DFT results

Compound; Space group; Case; Theory; Calculated Eg [eV]; observed
BeHgZn2S4; R3m; -1.5% uniaxial strain along [1-100]; DFT (PBEsol); 0.95; -
Ta₄Ni₃; P6/mmm; -; vdW-DF3-opt1; 0.00; -
Hf₂TaIrO₈; Cmm2; -; HSEsol; 2.19; -
chalcopyrite MgSnP₂; -; -; r2SCANh; 2.25; -
SnSi4C; Imm2; at 12 GPa; DFT (PBEsol); 0.00; -
rock salt copper monoxide; -; -; vdW-DF-C09; 0.00; -
Zr₃Zn₂In; P4/mmm; -; r2SCAN+D3(BJ); 0.00; -
LiTlSSe; I2₁2₁2₁; -; HSE06 hybrid DFT; 1.85; -
RaPtBr₆; R3̄m; -; HSE06 hybrid DFT; 2.05; -
Pb₃Ge₂S₂Se₃; R3m; -; r2SCAN+rVV10; 0.51; -
SrNiZnAl₂; I4mm; -; HISS; 0.00; -
InAlSb₂; P3m1; (112̄0)-plane biaxial strain: +1.5%; HSE12s; 0.79; -
wurtzite boron nitride; -; -2.4% uniaxial deformation along [112̄0]; DD-r2SCANH; 7.16; unstrained BN (hexagonal, P63/mmc): band gap 6.4 eV (approximate)
LaCuGa₂Al; I4̄m2; -; HSE06 hybrid DFT; 0.00; -
InAs; Pa-3; -; PBEsol+D3(BJ); 0.00; InAs (zincblende, F-43m): band gap 0.35 eV (300 K)
HfZrS₃Se; Cm; -; B3PW91; 1.94; -